[transition-state theory on rev-vdW-DF2//r2SCAN+rVV10] bare Ru(0001), reaction HfCp(NMe2)3 → C11H22HfN3* + H* (by C-H scission; HfCp(NMe2)3 = (cyclopentadienyl)tris(dimethylamido)hafnium) at a full inhibitor layer of trimethoxy(propyl)silane (bound by Si(nPr)(OMe)3 → SiC6H15O3* + ½ H2; 1.9 per nm²), less one molecule per cell,, 1.57 nm² cell, gas at 10 Pa (remark: not checked against measurements; with estimated vibrations): Arrhenius activation energy of the surface reaction starting from the adsorbed state at 250 °C = 0.68 eV, decadic logarithm of the rate coefficient in s⁻¹ for reaction out of the adsorbed state at 250 °C = 6.6, log10 of the back-reaction rate constant in s⁻¹ at 250 °C = 5.9, log10 of the reactive uptake coefficient at 250 °C = -0.2